{"compound": "KPbLaSe3", "space_group": "Cmcm, orthorhombic", "method": "DFT (r2SCAN)", "hole density-of-states effective mass [m_0]": 1.46, "separation ΔE between the top valence band and the next lower band at the hole band edge [eV]": 0.00, "minimum VB1–VB2 splitting over states near the VBM [eV]": 0.00, "abs(Ev↑ − Ev↓) [eV]": 0.00}
{"compound": "BaLuCuSe3", "space_group": "Cmcm, orthorhombic", "method": "DFT-PBE", "hole density-of-states effective mass [m_0]": 0.779, "separation ΔE between the top valence band and the next lower band at the hole band edge [eV]": 0.08}
{"compound": "HfZrSeS5", "space_group": "Pm, monoclinic", "method": "DFT (r2SCAN)", "hole density-of-states effective mass [m_0]": 5.15, "separation ΔE between the top valence band and the next lower band at the hole band edge [eV]": 0.18, "minimum VB1–VB2 splitting over states near the VBM [eV]": 0.02, "mean in-plane effective mass of electrons me* [m_0]": 0.17}
{"compound": "KYS2", "space_group": "R-3m", "method": "DFT-PBE", "hole density-of-states effective mass [m_0]": 1.80, "separation ΔE between the top valence band and the next lower band at the hole band edge [eV]": 0.00}